crystal & space group & method & volume [Å³ per atom] \\
\hline
WPd3 & P4/mmm & MACE-MPA-0 (machine-learned potential) & 15.5 \\